Computed values

1. ruthenium monosilicide (Pm-3m), isolated 1.44 nm thick (110) slab, 7 atomic layers: RPBE on rescaled r2SCAN geometries (remark: this method missed its lab check on elements' work functions) work function 4.80 eV
2. a 2-atom Fe cluster on Mo(110), with half a layer of O in threefold hollows (2×1), lowest form found, including any reaction with the surface: r2SCAN+rVV10 (remark: this method missed its lab check; it reacts with the surface, and a lower structure may well be missing) Eb/n relative to isolated adatoms (positive = attractive) 0.32 eV, E_f/atom, referenced to the bulk metal 1.21 eV, mean adsorption energy per atom relative to free atoms (positive = exothermic) 3.68 eV
3. bare Ru(0001), surface Ru atom (bonded to 9 Ru, and to S of the adsorbate; 0.1 Å above the adsorbate-free surface's top heavy atom) beside intact adsorbed COS, coverage 0.99 per nm²: r2SCAN on r2SCAN+rVV10 geometries (remark: at best metastable, as a reacted form is lower) atoms-in-molecules (AIM) charge on Ru in the ground state -0.01 e, net Bader charge of the core-ionized ruthenium atom, core-hole charge included -0.28 e
4. lone rhenium atom on a free-standing one-layer InSe membrane with one missing Se atom in the top face, at its deepest site: r2SCAN+rVV10 h above the central plane of the sheet 0.01 Å, electrons lost by Re according to Bader charge analysis -0.48 e, Hirshfeld spin population of Re, N↑ − N↓ 0.74 μ_B, net spin magnetization 1 μ_B, minimum Re–In separation 2.63 Å, minimum Re–Se separation 2.80 Å